First-principles data

When Ag₂SeSiSrTe₃ (P1) is calculated with DFT-r2SCAN, the formation energy is -0.64 eV/atom.

We ran r²SCAN+SOC on a neutral Au-on-Pd antisite (AuPd) (site 2 of 2) in AuPd₃ (I4/mmm) (32-site supercell, μ_Au at the Au-rich limit) (remark: doubtful: it includes the strain energy of another functional's geometry) and found that its formation energy is -0.25 eV.